Computed values

Compound & Symmetry & Case & Method & Remark & Result & measured \\
\hline
Cd2SnS3 & P-3m1 & neutral Ar interstitial, 24-atom cell & r²SCAN & - & computed widest DOS gap near the Fermi level E$_F$ 0.465 eV; computed highest occupied to lowest unoccupied eigenvalue gap 0.465 eV & - \\
CaB$_6$ & No. 221 & (1 1 0) face, 14.6 Å film & GGA-PBEsol & - & surface formation energy 3.12 J m-2 & - \\
orthorhombic PtSi & No. 62 & (0 0 1) face, 9.0 Å film & r²SCAN & - & work function 4.92 eV & PtSi (Pnma): work function 4.97 eV \\
TiSi2-type TiGe$_2$ & - & (0 1 0) face, 10.7 Å film & r²SCAN & - & work function 4.67 eV & - \\
rock-salt MgS & Fm-3m & - & HSE06@PBE & - & computed bandgap 3.86 eV & - \\
La2CoRuO6 & P21/c & - & GGA-PBE & - & average DOS within approximately ±0.4 eV of the Fermi level 0.558 states/eV per atom; electron spin polarization in an energy window around E$_F$ -81.41 %; maximum local spin moment 2.451 μB & - \\
SiGeO$_4$ & No. 65 & neutral Ge vacancy, 24-atom cell & GGA-PBE & doubtful: the moment doesn't fit the electron count, so bands are partly filled on this k-mesh & net spin magnetization integrated over the cell 0.507 μB; maximum local spin moment 0.060 μB & - \\
CdSnSb$_2$ & No. 156 & (11-20) face, 4.6 Å film & PET-OMat-S (machine-learned potential) & - & surface formation energy 0.27 J m-2 & - \\
orthorhombic Ca$_2$Sn & - & (0 0 1) face, 4.8 Å film & optB88-vdW & - & computed bandgap 0.00 eV & bulk Ca2Sn (Pnma): band gap 0.9 eV (298 K, from conductivity slope or optical absorption edge, not stated which) \\
zinc-blende InSb & - & (1 1 0) face, 9.2 Å film & r²SCAN & - & CBM depth below vacuum 3.80 eV & electron affinity 4.59 eV (single crystal, (110) face, photoelectric threshold minus gap) \\
Ta$_2$O$_5$ & No. 65 & under -1% of biaxial strain in the (001) plane & GGA-PBEsol & - & computed widest DOS gap near the Fermi level E$_F$ 2.118 eV; computed highest occupied to lowest unoccupied eigenvalue gap 2.118 eV & Ta2O5 (phase not stated): band gap 4.0 eV (n-type) \\
wurtzite InP & P63mc & (10-10) surface, 10.8 Å film & GGA-PBE & - & surface formation energy 0.52 J m-2 & InP (F-43m): surface energy 0.86 J/m² ((110) face, fracture surface energy) \\